{"compound": "thermal ALD of MoSi2 on Si-terminated hexagonal MoSi2(10-11) from Mo((CH3)3CN)2(N(CH3)2)2, then SiH4", "system": "doses: 10 Pa for 2 s then 100 Pa for 10 s, with 5 s purges", "method": "a mean-field microkinetic model on r2SCAN+rVV10//rev-vdW-DF2 (worse than guessing on published processes)", "remark": "this model missed its lab check; growth from the precursor alone may be false; the model has no sink for the precursor's carbon, so any that stays limits growth; saturation is unsure, as dense layers rebuild the surface; no growth of MoSi2, with solid SiC favoured; that may be false, as this functional puts deposition too far uphill; a gap in growth may be false, as a full layer can jam in the model", "net Mo loading per cycle at T = 400 °C [atoms/nm²]": 0.00, "net Si loading per cycle at T = 400 °C [atoms/nm²]": 0.00}
{"compound": "thermal ALD of Mo5Si3 on Si-terminated Mo5Si3(110) from MoCl5, then SiH3CH3", "system": "doses: 10 Pa for 2 s then 100 Pa for 10 s, with 5 s purges", "method": "a mean-field microkinetic model on RPBE//rev-vdW-DF2 (worse than guessing on published processes)", "remark": "this model missed its lab check; some by-products' volatility is assumed; saturation is unsure, as dense layers rebuild the surface; no growth of Mo5Si3, with solid C favoured; that may be false, as this functional puts deposition too far uphill; not yet steady", "net Mo loading per cycle at T = 200 °C [atoms/nm²]": 0.00, "net Si loading per cycle at T = 200 °C [atoms/nm²]": 0.00, "net Mo loading per cycle at T = 400 °C [atoms/nm²]": 0.15, "net Si loading per cycle at T = 400 °C [atoms/nm²]": 0.30}